First-principles data

r2SCAN+rVV10 with HSE06 band edges gives R-3m Sr3P2O8(01-15) on Cm ScAl3N4(010) [wurtzite (11-20)] a valence offset (film less substrate) of -2.48 eV and a conduction offset (film less substrate) of 0.0198 eV.
r²SCAN predicts that VAcO3 in Pm-3m, cubic has a net magnetic moment of 0.00 μB/atom.
r2SCAN+rVV10 predicts that monoclinic HfZrO4(001) [ferroelectric hafnia (100)] covered by Bi4Se3(0001) has a shortest distance across of 3.08 Å and an interface dipole of -0.347 eV.
HSE06 + spin-orbit coupling gives ZnO/Mg0.3125Zn0.6875O on GaN(0001) (remark: this method failed a lab check: barrier for holes) a hole barrier from the first layer into the second of 0.265 eV.
r2SCAN+rVV10 predicts that Cmcm HfGe2(010) on Fm-3m TiC(100) has a work of separation of 2.56 J/m², a shortest distance across of 1.99 Å and a contact potential of -0.841 eV.
r2SCAN+rVV10 with HSE06 band edges predicts that 1L-MoTeSe/1L-MoS2 has an electron barrier from the lower sheet into the upper of -0.0212 eV.
r2SCAN+rVV10 with HSE06 band edges predicts that SrTiO3(110) with a NdGaO3(001) overlayer (remark: 4f levels left out) has a valence offset (film less substrate) of -0.249 eV and a conduction offset (film less substrate) of 2.09 eV.
r2SCAN+rVV10 gives Sr3SiO5(101) covered by YbSi2(11-20) (remark: this method failed a lab check: work of separation) a work of separation of 1.20 J/m².